Computed values

According to MACE-MPA-0 (machine-learned potential), CrMn2Co in P4/mmm has a formation energy of -0.03 eV per atom.
At the r2SCAN level, Sc3GeS2 in Immm shows a density of states within about 0.2 eV of the Fermi level of 0.299 states/eV per atom.